formula	symmetry	system	method	mean distance to the nearest neighbour [Å]	mean distance from the Rb site to its 6 nearest neighbours [Å]
RbMgZnBO3Br2	R3	in the KMgZnBO3Br2 lattice	hybrid DFT (HSE06)	1.956	3.347